First-principles data

| Formula | Case | Method | Remark | CBM depth below vacuum [eV] |
|---|---|---|---|---|
| Se1 Te1 W1 | 2D sheet, two layers, turned 180°, Te over Se | BLYP | doubtful | 4.37 |
| S2 Zr1 | 2D sheet, two layers, turned 180°, S over a deeper S | hybrid DFT (HSE06) | - | 5.16 |
| S2 W1 | 2D sheet, two layers, turned 180°, S over W | RPBE | - | 3.75 |
| Ga1 Te1 | 2D sheet, two layers, turned 180°, Te over a hollow | r²SCAN+rVV10 | - | 3.91 |
| Ga1 Se1 | 2D sheet, two layers, turned 180°, Se over Ga | r²SCAN+D3(BJ) | - | 3.64 |
| InSe | sheet, two layers, parallel, Se over Se | PBE+D3(BJ) | - | 4.52 |
| ordered In0.5Ga0.5Se | 2D sheet | r²SCAN+D3(BJ) | doubtful | 4.33 |
| In1 S1 | 2D sheet | hybrid DFT (HSE06) | - | 4.19 |
| Bi2 S1 Te2 | 2D sheet, two layers, turned 180°, Te over S | rVV10 | doubtful | 4.64 |
| WSSe | sheet | hybrid DFT (HSE06) | doubtful | 3.77 |
| SnS2 | sheet, two layers, parallel, S over S | r²SCAN+rVV10 | - | 5.27 |
| Mo1 Te2 | 2D sheet, two layers, turned 180°, Te over Mo | PBE+D3(BJ) | - | 3.85 |
| S1 Te1 W1 | 2D sheet, two layers, parallel, S over W | r²SCAN+rVV10 | doubtful | 3.06 |
| Bi2 Se2 Te1 | 2D sheet, two layers, turned 180°, Se over Te | HSE06@PBE | - | 4.57 |
| BiSbSTe2 | sheet, two layers, parallel, Te over S | PBE+D3(BJ) | doubtful | 5.60 |
| Br2 Ni1 | 2D sheet, two layers, turned 180°, Br over a deeper Br | rSCAN | - | 4.92 |
| Al1 Cd1 In1 S4 | 2D sheet, two layers, parallel, S over a deeper S | PBE+D3(BJ) | doubtful | 4.20 |
| Bi2 Se3 | 2D sheet, two layers, turned 180°, Se over Se | PBE+D3(BJ) | - | 5.00 |
| Sb2 Te3 | 2D sheet, two layers, turned 180°, Te over Te | PBE+D3(BJ) | - | 4.16 |
| ordered In0.5Ga0.5S0.5Se0.5 | 2D sheet | r²SCAN+D3(BJ) | doubtful | 4.27 |
| Pt1 S1 Se1 | 2D sheet, two layers, parallel, Se over S | PBE+D3(BJ) | doubtful | 5.34 |
| Bi2SeTe2 | sheet, two layers, turned 180°, Te over Te | DFT (r2SCAN) | doubtful | 5.11 |
| O2 Pt1 | 2D sheet, two layers, turned 180°, O over a deeper O | vdW-DF-C09 | doubtful | 5.65 |
| PtSe2 | sheet, two layers, turned 180°, Se over a deeper Se | WC | doubtful | 4.48 |